DFT results

With GGA-PBEsol, we obtain for Sc2RuPt (space group #225) a density of states within about 0.2 eV of the Fermi level of 0.288 states/eV per atom and a mean Fermi velocity of 5.386 10⁵ m/s.